La2CuScSe5 (Cmc21) by DFT (r2SCAN) -> energy of the nonpolar reference structure relative to the polar phase 64.1 meV/atom
orthorhombic ordered Hg0.25Zn0.75Te (Pmn21) by r²SCAN+rVV10 -> energy of the nonpolar reference structure relative to the polar phase 211 meV/atom
HgZnTe2 (Pna21) by r²SCAN+rVV10 -> energy of the nonpolar reference structure relative to the polar phase 192 meV/atom
orthorhombic ordered Hg0.5Cd0.5Se (Pmn21) by r²SCAN+rVV10 -> energy of the nonpolar reference structure relative to the polar phase 101 meV/atom
orthorhombic silver metagermanate (Ag2GeO3) (Cmc21) by DFT (r2SCAN) -> energy of the nonpolar reference structure relative to the polar phase 87.2 meV/atom
triclinic Se2S (P1) by r²SCAN+rVV10 -> energy of the nonpolar reference structure relative to the polar phase 355 meV/atom
Ag2CdGeS4 (Pmn21) by DFT (r2SCAN) -> energy of the nonpolar reference structure relative to the polar phase 190 meV/atom
orthorhombic gold(III) oxide (Au2O3) (Fdd2) by DFT (r2SCAN) -> energy of the nonpolar reference structure relative to the polar phase 60.1 meV/atom
orthorhombic MgAg2GeS4 (Pmn21) by DFT (r2SCAN) -> energy of the nonpolar reference structure relative to the polar phase 172 meV/atom
SrTeSe2 (Pm) by r²SCAN+rVV10 -> energy of the nonpolar reference structure relative to the polar phase 106 meV/atom
MgHgSe2 (P3m1) by r²SCAN+rVV10 -> energy of the nonpolar reference structure relative to the polar phase 98.6 meV/atom
rhombohedral rubidium iodate (RbIO3) (R3m) by DFT (r2SCAN) -> energy of the nonpolar reference structure relative to the polar phase 290 meV/atom
orthorhombic IrPS (Pca21) by DFT (r2SCAN) -> energy of the nonpolar reference structure relative to the polar phase 571 meV/atom